DFT results

When the initial uptake of (1-ethyl-1,4-cyclohexadiene)(ethylbenzene)ruthenium with no inhibitor on uncovered Ru(0001) versus uncovered amorphous Al<sub>2</sub>O<sub>3</sub> (precursor at 10 Pa) is calculated with transition-state theory on r2SCAN+rVV10 (no better than guessing on published processes) (remark: this method missed its lab check on sticking probabilities; first steps on ideal surfaces, not a film's selectivity; one patch of a glass that a learned potential made; the limits are for a further step that takes 1 s or no time; this approach missed its lab check on selectivity; uptake on Ru(0001) may be too high; uptake on bare Al2O3 is rough), the lower limit of log10 of the uptake rate on Ru(0001) over that on bare Al<sub>2</sub>O<sub>3</sub> at 250 °C is 0.0 and the upper limit of log10[r(Ru(0001))/r(bare Al<sub>2</sub>O<sub>3</sub>)] at 250 °C is 5.6.